Computed values

Q: What does DFT-r2SCAN give for RhCu3Al4 (space group Im-3m)?
A: The magnetic moment per atom is 0.00 μ_B/atom.

Task: estimate the DFT-r2SCAN result for Li5Sn (space group #71).
Answer: mass density 2.39 g/cm3, cohesive energy 2.18 eV atom⁻¹ and DOS(EF) 0.24 per eV per atom